Computed values

r2SCAN+rVV10//rev-vdW-DF2 predicts that the reaction MoO2Br2(g) + 3 SiH4(g) → Mo(s) + SiBr2(g) + 2 SiO(g) + 6 H2(g) (remark: this method missed its lab check, putting depositions too far uphill) has an E$_{elec}$(products) − E$_{elec}$(reactants) of 4.03 eV, a reaction free energy ΔG(T = 200 °C, p$_i$ = 1 bar for each gas) of 0.76 eV, a reaction free energy ΔG(T = 300 °C, p$_i$ = 1 bar for each gas) of 0.14 eV and a reaction free energy ΔG(T = 400 °C, p$_i$ = 1 bar for each gas) of -0.49 eV.
RPBE//rev-vdW-DF2 predicts that the reaction Ru(C2H5)Cp(CO)2(g) + CH3OH(g) → Ru(s) + 7/2 C2H4(g) + 3 CO(g) (remark: this method missed its lab check, putting depositions too far uphill) has an E$_{elec}$(products) − E$_{elec}$(reactants) of 3.25 eV, a reaction free energy ΔG(T = 200 °C, p$_i$ = 1 bar for each gas) of -0.45 eV, a reaction free energy ΔG(T = 300 °C, p$_i$ = 1 bar for each gas) of -1.14 eV and a reaction free energy ΔG(T = 400 °C, p$_i$ = 1 bar for each gas) of -1.82 eV.